Simulation summary

When AlN is calculated with DD-r2SCANH, the calculated band gap is 6.65 eV. As measured, it has a band gap of 6.2 eV (wurtzite, 300 K, direct).
When the MoY3O6 (11-20) surface (space group R-3) is calculated with r2SCAN+U, the E_surf is 1.52 J m-2.
We ran DFT-r2SCAN on Mn3Fe (space group Pmmm) and found that its formation energy is 0.04 eV atom⁻¹.
We ran r2SCAN+rVV10 on SnGeSe2 (space group Pmc21) and found that its K_0 is 30 GPa.
When AlSiCN (space group Pmc21) is calculated with DFT-r2SCAN, the K_0 is 218 GPa.
We ran DFT-PBEsol on Sn3NiBa (space group I4mm) and found that its density ρ is 7.39 g/cm3, its energy above the convex hull of competing phases is -34 meV atom⁻¹ and its density of states at the Fermi level is 0.38 per eV per atom.
When AlCdAgTe3 (space group Cm) is calculated with G₀W₀@r2SCAN (with r2SCAN's spin-orbit coupling added), the calculated spin-orbit-corrected G0W0 minimum direct gap is 1.46 eV and the calculated E_g,dir − E_g (G0W0+SOC) is 0.00 eV.
We ran DFT-r2SCAN on Ga3Co6Mn6Ge (space group R-3m) and found that its volume is 12.1 Å3/atom.
We ran DFT-HSE06 on Al4As3P (space group P-43m) and found that its calculated band gap is 2.01 eV.
We ran r2SCAN+rVV10 on AlGa3Sb4 (space group P-43m) and found that its net spin moment is 0.00 μ_B/atom.
We ran r2SCAN+rVV10 on ScCuSe2 (space group I-42d) and found that its calculated band gap is 1.24 eV.
When Ir7Y3B2 (space group R-3m) is calculated with DFT-r2SCAN, the volume is 15.7 Å3/atom.
When the Mo7Ta (112) surface (space group Immm) is calculated with DFT-r2SCAN, the E_surf is 3.25 J m-2.
We ran DFT-r2SCAN on SnAuNi (space group P63/mmc) and found that its volume is 17.1 Å3/atom.
We ran DFT-r2SCAN on Ag2SiS3 (space group P21/c) and found that its K_0 is 42 GPa.
When Mn4Al5 (space group P-3m1) (no spin) is calculated with DFT-r2SCAN, the density ρ is 5.29 g/cm3, the crystal binding energy relative to isolated atoms is 3.37 eV atom⁻¹ and the density of states at the Fermi level is 1.286 per eV per atom.